Simulation summary

Ca2ZnO3 (space group P-3m1) was studied in Boltzmann equation in r2SCAN, where its Wigner coherence term as a fraction of the total lattice thermal conductivity at room temperature (r2SCAN, Boltzmann transport) equals 15.89 %, its ratio of maximum to minimum directional lattice thermal conductivity at room temperature from the Boltzmann transport equation with the r2SCAN functional equals 1.86, its lattice thermal conductivity along the least conductive direction at room temperature (BTE, r2SCAN) equals 1.92 W/m-K, its mean relative phonon linewidth at room temperature (BTE, r2SCAN) equals 5.81 %, its mean κ_lat at room temperature obtained by solving the phonon Boltzmann equation with r2SCAN force constants equals 3.02 W/m-K and its direction-averaged κL (r2SCAN, 300 K, 20 nm grains) equals 2.52 W/m-K.